Calculated properties

1. As2SSe2 [R-3m, no. 166]: RPA@r²SCAN formation energy -0.11 eV per atom
2. Zn2NiHf [F-43m, no. 216]: DFT-PBEsol formation energy -0.31 eV per atom